r2SCAN+D4 gives Si2S in Cmcm a mean atomic volume of 21.3 Å3/atom. r2SCAN+rVV10 predicts that Na2SbBr5 in C2 has a mean atomic volume of 31.1 Å3/atom.